Calculated properties

Formula, Case, Theory, Remark, Result
hydrogen-passivated silicon (001) 2×1 surface at −3.0% strain parallel to the surface, "reaction SiH4(g) + H* → SiH3* + H2(g) (exchange with a surface group; the molecule's Si atom gives one of its own H atoms to the leaving group, and takes the surface's) at a surface Si atom, A = 2.22 nm² per surface cell", transition-state theory on RPBE//r²SCAN+rVV10, not checked against measurements, log10 of the rate in s⁻¹ per unoccupied site for gas-phase reactant at 1 Torr crossing the barrier at 400 °C -12.3; log10 of the rate in s⁻¹ per unoccupied site for gas-phase reactant at 1 Torr crossing the barrier at 600 °C -8.1; log10 of the rate in s⁻¹ per unoccupied site for gas-phase reactant at 1 Torr crossing the barrier at 800 °C -5.4; log10 of the rate in s⁻¹ per unoccupied site for gas-phase reactant at 1 Torr crossing the barrier at 1000 °C -3.5
"clean Ge(001)-2×1, with its top layer of Si", "reaction Ge2H6(g) → GeH3* + GeH3* (dissociative adsorption; the two halves go to facing atoms of two dimer rows) at whichever two nearby dimer atoms give the lowest path (bare Si and bare Si), 2.56 nm² cell", transition-state theory on RPBE//r²SCAN+rVV10, "r2SCAN+rVV10 missed its lab check on barriers; a state with two lone dangling bonds may have a lower, spin-polarized form", log10 of the rate in s⁻¹ per unoccupied site for gas-phase reactant at 1 Torr crossing the barrier at 300 °C -6.0; log10 of the rate in s⁻¹ per unoccupied site for gas-phase reactant at 1 Torr crossing the barrier at 400 °C -4.8; log10 of the rate in s⁻¹ per unoccupied site for gas-phase reactant at 1 Torr crossing the barrier at 500 °C -4.0
amorphous SiO2 with 1.4 free OH per nm², "etch step (*O)3Si(OH) + HF(g) → (*O)2SiF(OH) + *OH (HF breaking the Si-O back bond), at the Si that starts bonded to O at 1.62, O at 1.63, O at 1.65 and O at 1.66 Å, whose 1.66 Å bond breaks, 1.45 nm² cell", transition-state theory on HSE06-D3(BJ)//r²SCAN+rVV10 with a ωB97M-V cluster correction, "r2SCAN+rVV10 missed its lab check on barriers; one patch of a glass that a learned potential made; one site of one small amorphous model; the surface is metastable, as it has a lower form", log10 of the forward rate per vacant site (s⁻¹) from the gas at a reactant partial pressure of 1 Torr and 25 °C -4.8; log10 of the forward rate per vacant site (s⁻¹) from the gas at a reactant partial pressure of 1 Torr and 250 °C -1.7; log10 of the forward rate per vacant site (s⁻¹) from the gas at a reactant partial pressure of 1 Torr and 600 °C 0.0; log₁₀ of the surface reaction rate constant k (s⁻¹) from the adsorbed state at 25 °C -0.7; log₁₀ of the surface reaction rate constant k (s⁻¹) from the adsorbed state at 250 °C 4.7; log₁₀ of the surface reaction rate constant k (s⁻¹) from the adsorbed state at 600 °C 7.5
clean Si(001)-(2×1) with a subsurface As atom under the reaction site, "reaction PH3(g) → PH2* + H* (dissociative adsorption) at the two atoms of one dimer (bare Si and bare Si), A = 2.36 nm² per surface cell", transition-state theory on HSE06-D3(BJ)//r²SCAN+rVV10, r2SCAN+rVV10 missed its lab check on barriers; its electronic state is in doubt, "log10 of the rate in s⁻¹ per unoccupied site for gas-phase reactant at 1 Torr crossing the barrier at 600 °C 4.7; log10 of the rate in s⁻¹ per unoccupied site for gas-phase reactant at 1 Torr crossing the barrier at 800 °C 4.3; log10 of the rate in s⁻¹ per unoccupied site for gas-phase reactant at 1 Torr crossing the barrier at 1000 °C 4.1; log10 k (s⁻¹) for barrier crossing from the adsorbed state, 400 °C 6.5; log10 k (s⁻¹) for barrier crossing from the adsorbed state, 600 °C 7.9; log10 k (s⁻¹) for barrier crossing from the adsorbed state, 800 °C 8.8"
a-Si3N4 with 4.3 NH2/nm² and 4.3 NH/nm², "etch step (*N)2(*NH)Si(NH2) + H2O(g) → (*N)(*NH)Si(NH2)(OH) + *NH (H2O breaking the Si-N back bond (to *N)), initial d(Si-N) = 1.71, 1.71, 1.81, 1.85 Å at the reacting Si, 1.85 Å bond broken, cell area 1.16 nm²", transition-state theory on RPBE//r²SCAN+rVV10, "r2SCAN+rVV10 missed its lab check on barriers; a higher saddle may lie on the way; its edge-sharing tetrahedra may be unusually reactive; one patch of a glass that a learned potential made; one site of one small amorphous model; the surface is metastable, as it has a lower form", log10 of the forward rate per vacant site (s⁻¹) from the gas at a reactant partial pressure of 1 Torr and 25 °C -23.1; log10 of the forward rate per vacant site (s⁻¹) from the gas at a reactant partial pressure of 1 Torr and 250 °C -12.6; log10 of the forward rate per vacant site (s⁻¹) from the gas at a reactant partial pressure of 1 Torr and 600 °C -7.0; log₁₀ of the surface reaction rate constant k (s⁻¹) from the adsorbed state at 25 °C -14.5
fluorinated α-Al2O3(0001) with 15.3 F/nm², "ligand transfer F* + BCl3 → Cl* + BFCl2, which hands Cl to a top Al atom (originally bonded to 3 O and 3 F), surface area of 1.37 nm² per cell", transition-state theory on ωB97M-V//r²SCAN+rVV10, r2SCAN+rVV10 missed its lab check on barriers; a surface atom is also pulled from its site, "base-10 logarithm of the forward rate per unoccupied site in s⁻¹, from the gas at 1 Torr, 150 °C -26.8; base-10 logarithm of the forward rate per unoccupied site in s⁻¹, from the gas at 1 Torr, 250 °C -21.3; base-10 logarithm of the forward rate per unoccupied site in s⁻¹, from the gas at 1 Torr, 350 °C -17.5; log10 k (k in s⁻¹) at 150 °C, starting from the adsorbed state -19.4; log10 k (k in s⁻¹) at 250 °C, starting from the adsorbed state -13.4; log10 k (k in s⁻¹) at 350 °C, starting from the adsorbed state -9.3"
otherwise H-covered Ge(001)-2×1, "reaction Si3H8(g) → Si2H5* + SiH3* (dissociative adsorption) at the two atoms of one dimer (bare Ge and bare Ge), 2.56 nm² cell", transition-state theory on r²SCAN+rVV10, this method missed its lab check on barriers; one fragment hasn't reached its own site, "log10 of the rate in s⁻¹ per unoccupied site for gas-phase reactant at 1 Torr crossing the barrier at 300 °C 1.1; log10 of the rate in s⁻¹ per unoccupied site for gas-phase reactant at 1 Torr crossing the barrier at 400 °C 0.9; log10 of the rate in s⁻¹ per unoccupied site for gas-phase reactant at 1 Torr crossing the barrier at 500 °C 0.8; log10 k (s⁻¹) for barrier crossing from the adsorbed state, 300 °C 8.6; log10 k (s⁻¹) for barrier crossing from the adsorbed state, 400 °C 9.0; log10 k (s⁻¹) for barrier crossing from the adsorbed state, 500 °C 9.4"